CaPtSiGe2 (I4mm) / DFT-PBEsol / E_form -0.6 eV/atom
LiY3 (P63/mmc) / WC (remark: doubtful: it includes the strain energy of another functional's geometry) / E_form 0.2 eV/atom
SrGeOSe2 (P2_12_12_1) / DFT-PBEsol / E_form -1.5 eV/atom
Ti3IrO (Cmcm) / DFT-r2SCAN / E_form -1.6 eV/atom
FeCoPt4Ni3 (Cm) / BEEF-vdW (remark: doubtful: it includes the strain energy of another functional's geometry) / E_form -0.1 eV/atom
pyrochlore In2Ir2O7 / DFT-r2SCAN / E_form -1.3 eV/atom
Fe2Pt2Ni5 (C2/m) / DFT-r2SCAN / E_form -0.1 eV/atom
Fe3AlInSi3 (P-1) / MS2 (remark: doubtful: it includes the strain energy of another functional's geometry) / E_form -0.2 eV/atom
ordered TlBr0.8I0.2 (C2/m) / DFT-HSE06 / E_form -0.9 eV/atom
BaMgAgGe2 (I-4m2) / DFT-r2SCAN / E_form -0.5 eV/atom
Y3C2 (R-3m) / DFT-r2SCAN / E_form -0.5 eV/atom
TiRu5Si4 (P4/mmm) / DFT-HSE06 (remark: doubtful: it includes the strain energy of another functional's geometry) / E_form -0.9 eV/atom